First-principles data

DFT-PBEsol gives the (1 0 0) facet of LiTaO3 (lithium tantalate) [Cmcm] (6.6 Å thin film) an electron affinity of 3.61 eV.
PBEsol0 predicts that an ultrathin sheet of BiSc3Se2Te3S (remark: doubtful) has an electron affinity of 4.65 eV.
SCAN gives a neutral vacancy on the Te sublattice (site 1 of 5) in a sheet of ordered GeSb2Se1.5Te2.5 (supercell of 28 atoms) (remark: doubtful) an electron affinity of 5.32 eV.
r2SCAN+D4 gives beta-silicon nitride(0001) surface (7.3 Å thin film) an electron affinity of 3.54 eV. When Si3N4 (amorphous) is measured, the electron affinity is 2.1 eV.
WC gives corundum-type indium sulfide(10-11) surface (5.5 Å thin film) an electron affinity of 4.70 eV.
DFT (LDA) gives silicon-XII(10-10) surface (H-terminated 8.9 Å slab) an electron affinity of 4.06 eV.
PBE+D3(BJ) gives an ultrathin sheet of ordered W0.8Mo0.2S2 [Cm] (1-layer) an electron affinity of 3.88 eV.
DFT-PBE predicts that Ge2Si(1 0 0) surface [Pmn21] (H-terminated 6.0 Å slab) has an electron affinity of 3.23 eV.
PBE+D3 predicts that an ultrathin sheet of BiSbSeTe2 [R3m] (1-layer) (remark: doubtful) has an electron affinity of 4.39 eV.
DFT (LDA) predicts that an ultrathin sheet of ordered MoSe1.5Te0.5 has an electron affinity of 3.92 eV.
PBE+D3(BJ) gives cubic rubidium selenide(1 1 1) surface (9.2 Å thin film) an electron affinity of 1.24 eV.
rev-vdW-DF2 predicts that an ultrathin sheet of GeSn2S3Se3 [Cm] (1-layer) (remark: doubtful) has an electron affinity of 5.54 eV.